Calculated properties

Within PET-OMat-S (machine-learned potential), aluminum nitride (AlN) in F-43m, #216 is found to have an energy relative to the P63/mmc structure of -93.15 meV/atom.
hexagonal-diamond Ge in P63/mmc (started as lonsdaleite) was studied in GGA-PBE, where its energy relative to the P63/mmc structure equals 6.21 meV/atom.
palladium antimonide (PdSb) in P63/mmc, #194 (started as wurtzite) was studied in WC (remark: doubtful: it includes the strain energy of another functional's geometry), where its energy relative to the P63/mmc structure equals 317.2 meV/atom.
Ag in Im-3m was studied in SCAN (remark: doubtful: it includes the strain energy of another functional's geometry), where its energy relative to the P63/mmc structure equals 36.31 meV/atom.
Ba3Ca in Pm-3m, #221 was studied in PET-OMAD-S (machine-learned potential), where its energy relative to the P63/mmc structure equals -1.53 meV/atom.
Within GGA-PBEsol, rutile tin dioxide in P42/mnm, #136 is found to have an energy relative to the P63/mmc structure of -531.8 meV/atom.
iron selenide (FeSe) in P63mc, #186 was studied in RPBE (remark: not the ground state; doubtful: it includes the strain energy of another functional's geometry), where its energy relative to the P63/mmc structure equals 48.04 meV/atom.
Within DFT-LDA, germanium carbide (GeC) in P63/mmc, #194 (started as NiAs type) (remark: doubtful: it includes the strain energy of another functional's geometry) is found to have an energy relative to the P63/mmc structure of 408.3 meV/atom.
Ti3Ga in I4/mmm, #139 was studied in GGA-PBE (remark: doubtful: it includes the strain energy of another functional's geometry), where its energy relative to the P63/mmc structure equals 11.71 meV/atom.
Within GGA-PBEsol, w-boron nitride (remark: doubtful: it includes the strain energy of another functional's geometry) is found to have an energy relative to the P63/mmc structure of -18.26 meV/atom.
Within WC, CuSn3 in Pm-3m, #221 (remark: doubtful: it includes the strain energy of another functional's geometry) is found to have an energy relative to the P63/mmc structure of 63.04 meV/atom.
rock-salt ZnS in Fm-3m was studied in DFT-LDA (remark: doubtful: it includes the strain energy of another functional's geometry), where its energy relative to the P63/mmc structure equals -0.57 meV/atom.